Simulation summary

Formula & Space group & System & Method & Remark & Ionization energy [eV] \\
\hline
CdZn$_4$Se$_4$Te(11-20) surface & R3m & 6.1 Å film & HISS+SOC & - & 6.24 \\
CaPb$_2$Br$_6$ & - & neutral V$_{Pb}$ defect in a sheet, 27-atom cell & r2SCAN+rVV10 & - & 7.14 \\
BaSrCdAs$_2$(100) surface & Cmc2$_1$ & 4.5 Å film & r2SCAN+D3(BJ)-ATM & - & 2.54 \\
BaMg2FeH8 & P-3m1 & (10-10) surface, 7.8 Å film & rMGGAC & - & 4.19 \\
BaSrW$_2$O$_8$(100) surface & I-4m2 & 7.8 Å film & HSE & - & 8.29 \\
Al$_5$NP$_3$As(010) surface & Imm2 & 3.8 Å film & HSE & - & 5.93 \\
SrPb$_2$O$_2$Cl$_2$ & C2/m & freestanding sheet, 1 layer & rVV10 & - & 6.21 \\
NaLi$_2$LaP$_2$(11-20) surface & P-3m1 & 10.7 Å film & r²SCAN & - & 3.91 \\
ScSbSe$_2$Te & - & S$_{Te}$ defect (next to 3 Sb) in a sheet, 1 in 6 & vdW-DF3-opt2 & doubtful & 5.13 \\
ordered ZnSe$_{0.5}$Te$_{0.5}$(010) surface & Cm & 4.1 Å film & HSE & - & 6.16 \\
Ca$_2$CdO$_3$(10-10) surface & P-3m1 & 8.8 Å film & r²SCAN & - & 3.50 \\
GaBiO$_4$(010) surface & Cmmm & 10.1 Å film & SCAN & - & 7.97 \\
ordered PbSe$_{0.75}$Te$_{0.25}$(100) surface & Imm2 & 15.5 Å film & GGA-PBEsol & - & 4.41 \\
Cd2OSe & Pnma & (100) surface, 12.0 Å film & GGA-PBEsol & - & 4.99 \\
K$_2$Sn$_3$Te$_5$(100) surface & C2/m & 13.6 Å film & HSE & - & 4.04 \\
CsNa2F3 & Immm & (010) surface, 11.4 Å film & GGA-PBEsol & - & 6.00 \\
BiSeBr (bismuth selenide bromide) & - & freestanding sheet & r2SCAN+D3(BJ)-ATM & doubtful & 6.43 \\
Cu3O2F2 & P21/c & (010) surface, 12.0 Å film & r²SCAN & - & 5.93 \\
LaCuO$_3$(010) surface & Pbcm & 12.6 Å film & r2SCAN+D3(BJ) & - & 4.85 \\
InAuAs$_2$(010) surface & C2/m & 3.7 Å film & r2SCAN+SOC & - & 4.69 \\
GeAsSe & C2/m & freestanding sheet, 3 layers & HISS & - & 5.45 \\
ZrTeS$_4$ & - & neutral V$_{Te}$ defect in a sheet, 36-atom cell & HISS & - & 6.87 \\
BeZn$_2$Se$_2$Te(11-20) surface & P3m1 & 9.9 Å film & r2SCAN+D3(BJ) & - & 5.80 \\
elpasolite Rb$_2$NaNiF$_6$(110) surface & - & 5.9 Å film & r²SCAN & - & 6.30 \\
Ag$_2$GeS$_3$(010) surface & Cc & 6.0 Å film & HSEsol & - & 6.47 \\
Pb$_4$SSe$_2$Te(110) surface & P4/mmm & 6.2 Å film & HISS+SOC & - & 4.70 \\
Cd3Hg2S2Te3 & R3m & (11-20) surface, 6.6 Å film & r²SCAN & - & 5.51 \\
Bi$_2$Sb$_2$Se$_3$Te$_3$ & - & freestanding sheet & r²SCAN & - & 5.54 \\
MgZn$_3$S$_3$Se(11-20) surface & P3m1 & 5.8 Å film & GGA-PBEsol & - & 6.00 \\
Cs$_2$NH$_5$(010) surface & Cm & 6.6 Å film & TASK & - & 3.38 \\
F6Na2Th (11-20) surface & P-31m, #162 & slab thickness = 11.3 Å & HSE12+SOC & - & 9.83 \\
Cu$_2$GeSe$_3$ (copper germanium selenide) & Cmc2$_1$ & (100) surface plane, 11.7 Å film & HSE & - & 5.38 \\